- Ca5MnS6 (space group C2/m): r²SCAN net magnetic moment 0.0 μB per atom
- L21 Mn2TiAl: r²SCAN net magnetic moment 0.8 μB per atom
- monoclinic TlOsHCl6 (space group Cm, No. 8): r2SCAN+rVV10 net magnetic moment 0.0 μB per atom
- VSb (space group Pnma): r²SCAN net magnetic moment 0.0 μB per atom
- Tl2ReI2Br4 (space group C2/m): r2SCAN+rVV10 net magnetic moment 0.0 μB per atom
- hexagonal La10Sb3Te3 (space group P-62m, No. 189): r2SCAN+rVV10 net magnetic moment 0.0 μB per atom
- tetragonal SrFePdAs2 (strontium iron palladium arsenide) (space group I-4m2, No. 119): r²SCAN net magnetic moment 0.0 μB per atom
- orthorhombic Mg2MnAl3 intermetallic (space group Cmcm, No. 63): r²SCAN net magnetic moment 0.0 μB per atom
- Mn3Ga2Al2 (space group C2/m): r²SCAN net magnetic moment 0.0 μB per atom
- Y2Ni3IrAs4 (space group P-4m2): r²SCAN net magnetic moment 0.0 μB per atom
- cubic Rb2KGdCl6 (rubidium potassium gadolinium chloride) (space group Fm-3m, No. 225): r2SCAN+rVV10 net magnetic moment 0.7 μB per atom
- monoclinic Tl2ReF7 (thallium rhenium fluoride) (space group C2/c, No. 15): r²SCAN net magnetic moment 0.2 μB per atom
- MnAu5Zn4 (space group P4/mmm): r²SCAN net magnetic moment 0.4 μB per atom
- orthorhombic Sc5ZrZn6 intermetallic (space group Cmmm, No. 65): r²SCAN net magnetic moment 0.1 μB per atom
- monoclinic Mn4(C2O4)(PO4)2·2H2O (space group P2_1/c, No. 14): r2SCAN+U+rVV10 net magnetic moment 0.0 μB per atom
- triclinic BaCeAg2Br8 (barium cerium silver bromide) (space group P-1, No. 2): r2SCAN+rVV10 net magnetic moment 0.0 μB per atom